Calculations on an O atom (bonded to 2 In and 2 Zn; to 2 In, 1 Ga and 1 Zn without the defect; 3.93 Å from the defect) at an O vacancy with one H 2.1 Å away (charge -1; as H on metal; the missing O was bonded to 3 In and 1 Zn; the metals nearest to the vacant site are Zn at 1.7 Å, In at 1.7 Å, In at 2.1 Å, In at 2.6 Å and Zn at 3.6 Å) in amorphous In-Ga-Zn oxide (In:Ga:Zn = 2:1:2) with DFT-r2SCAN (remark: not checked against measurements; a learned potential made the glass; it may ionize in a larger cell; metals trap two of the electrons, and in HSE06 such forms are almost never as stable as charge +1; without the cell's charged background, about 0.2 eV higher per unit of positive charge; with the core hole its sign may differ) yield an O 1s XPS binding energy shift (initial-state approximation) referenced to the mean of all O sites in the defect-free film of -0.60 eV and a ΔEB(O 1s, initial state) with respect to the same site in the defect-free cell of -0.36 eV. With DFT-r2SCAN, we obtain for an O atom (neighbours Ga at 1.89 Å (which has 4 O), Zn at 2.01 Å (4 O), Zn at 2.02 Å (4 O), Zn at 2.20 Å (4 O); 2.74 Å from the defect) at an O vacancy holding two H (charge 0; as two H on metals; the missing O was bonded to 1 In, 1 Ga and 2 Zn; nearest metals In at 2.1 Å, Zn at 2.1 Å, Zn at 2.1 Å, Ga at 2.5 Å and Zn at 3.4 Å) in amorphous In-Ga-Zn-O (In:Ga:Zn = 1:1:2) (remark: not checked against measurements; a learned potential made the glass; with the core hole its sign may differ) an O 1s XPS binding energy shift (initial-state approximation) referenced to the mean of all O sites in the defect-free film of 0.33 eV and a ΔEB(O 1s, initial state) with respect to the same site in the defect-free cell of 0.57 eV. With DFT-r2SCAN, we obtain for an O atom (bonded to 3 Ga; 2.43 Å from the defect) at interstitial H (charge -1; as H on metal; nearest metals Ga at 1.6 Å, Ga at 2.3 Å, Ga at 2.4 Å, Ga at 2.8 Å and Ga at 3.0 Å) in amorphous indium-gallium oxide (1:5 In:Ga) (remark: not checked against measurements; a learned potential made the glass; usually not the lowest form at this charge; without the cell's charged background, about 0.2 eV higher per unit of positive charge; with the core hole its sign may differ) an O 1s XPS binding energy shift (initial-state approximation) referenced to the mean of all O sites in the defect-free film of -0.11 eV and a ΔEB(O 1s, initial state) with respect to the same site in the defect-free cell of -0.03 eV. With DFT-r2SCAN, we obtain for an O atom (bonded to 1 In and 2 Ga; 2.98 Å from the defect) at an O vacancy holding two H (charge 0; as two H on metals; the missing O was bonded to 2 In and 1 Ga; nearest metals Ga at 1.9 Å, Ga at 2.7 Å, In at 2.9 Å, Ga at 3.2 Å and In at 3.3 Å) in amorphous indium-gallium oxide (1:2 In:Ga) (remark: not checked against measurements; a learned potential made the glass; with the core hole its sign may differ) an O 1s XPS binding energy shift (initial-state approximation) referenced to the mean of all O sites in the defect-free film of 0.07 eV and a ΔEB(O 1s, initial state) with respect to the same site in the defect-free cell of -0.04 eV. With DFT-r2SCAN, we obtain for an O atom (bonded to 4 Zn; 3.61 Å from the defect) at an O vacancy with one H 2.5 Å away (charge -1; as H on metal; the missing O was bonded to 1 Ga and 3 Zn; the metals nearest to the vacant site are Ga at 1.6 Å, Zn at 1.6 Å, Zn at 1.7 Å, Zn at 2.5 Å and Ga at 3.2 Å) in amorphous gallium-zinc oxide (1:5 Ga:Zn) (remark: not checked against measurements; a learned potential made the glass; metals trap two of the electrons, and in HSE06 such forms are almost never as stable as charge +1; without the cell's charged background, about 0.2 eV higher per unit of positive charge; with the core hole its sign may differ) an O 1s XPS binding energy shift (initial-state approximation) referenced to the mean of all O sites in the defect-free film of 0.19 eV and a ΔEB(O 1s, initial state) with respect to the same site in the defect-free cell of -0.20 eV. With DFT-r2SCAN, we obtain for an O atom (bonded to 3 In and 1 Zn; 2.85 Å from the defect) at interstitial H (charge -1; as a hydroxyl; nearest metals In at 2.4 Å, Zn at 2.5 Å, In at 2.7 Å, In at 2.9 Å and In at 2.9 Å) in amorphous indium-zinc oxide (5:1 In:Zn) (remark: not checked against measurements; a learned potential made the glass; it may ionize in a larger cell; metals trap two of the electrons, and in HSE06 such forms are almost never as stable as charge +1; without the cell's charged background, about 0.2 eV higher per unit of positive charge; with the core hole its sign may differ) an O 1s XPS binding energy shift (initial-state approximation) referenced to the mean of all O sites in the defect-free film of 0.00 eV and a ΔEB(O 1s, initial state) with respect to the same site in the defect-free cell of -0.21 eV. Calculations on an O atom (bonded to 3 Ga; 2.09 Å from the defect) at an O vacancy with one H 3.9 Å away (charge -1; as H on metal; the missing O was bonded to 1 Ga and 3 Zn; the metals nearest to the vacant site are Ga at 1.6 Å, Zn at 1.6 Å, Ga at 2.0 Å, Ga at 3.2 Å and Ga at 3.3 Å) in amorphous In-Ga-Zn-O (In:Ga:Zn = 1:3:2) with DFT-r2SCAN (remark: not checked against measurements; a learned potential made the glass; it may ionize in a larger cell; metals trap two of the electrons, and in HSE06 such forms are almost never as stable as charge +1; without the cell's charged background, about 0.2 eV higher per unit of positive charge; with the core hole its sign may differ) yield an O 1s XPS binding energy shift (initial-state approximation) referenced to the mean of all O sites in the defect-free film of 0.35 eV and a ΔEB(O 1s, initial state) with respect to the same site in the defect-free cell of -0.07 eV. With DFT-r2SCAN, we obtain for an O atom (bonded to 1 In, 1 Ga and 2 Zn; 3.12 Å from the defect) at an O vacancy (charge +2; the missing O was bonded to 1 In and 2 Zn; nearest metals Zn at 2.0 Å, In at 2.2 Å, Zn at 2.4 Å, Ga at 2.7 Å and Ga at 2.7 Å) in InGaZnO₄ with an amorphous structure (remark: not checked against measurements; a learned potential made the glass; without the cell's charged background, about 0.2 eV higher per unit of positive charge; with the core hole its sign may differ) an O 1s XPS binding energy shift (initial-state approximation) referenced to the mean of all O sites in the defect-free film of 0.76 eV and a ΔEB(O 1s, initial state) with respect to the same site in the defect-free cell of 0.22 eV.